Computed values

| Crystal | Space group | Theory | Remark | Energy of formation [eV/atom] |
|---|---|---|---|---|
| intermetallic Eu4Rh7Pb6 | Im-3m | PBE+U | - | -0.30 |
| tin gallium niobium oxide (Sn2GaNbO6) | P4/mmm | GGA-PBEsol | - | -1.84 |
| lanthanum molybdenum antimonide (LaMoSb3) | Pbcm | SevenNet-l3i5 (machine-learned potential) | - | -0.51 |
| molybdenum niobium nitride (MoNbN2) | P321 | MACE-MPA-0 (machine-learned potential) | - | -0.59 |
| Nb2HfN3 | C2/m | r²SCAN | - | -1.39 |
| WOS | Cmmm | vdW-DF-C09 | - | -1.34 |
| platinum nickel silicide (PtNi7Si8) | Cm | GGA-PBE | - | -0.52 |
| antiperovskite ZnCo3C | - | GGA-PBEsol | doubtful: it includes the strain energy of another functional's geometry | -0.04 |